DFT results

gas-phase reaction CrO2Br2 → CrO2Br + Br by PBE0-D3(BJ) => Cr-Br bond length to the leaving ligand in the reactant 2.249 Å, total Mayer-Wiberg bond order to the leaving ligand 0.90, reciprocal of the compliance constant of the bond that breaks 237 N/m, QTAIM charge of the leaving ligand in the reactant -0.35 e, electronic bond dissociation energy without fragment relaxation 266 kJ/mol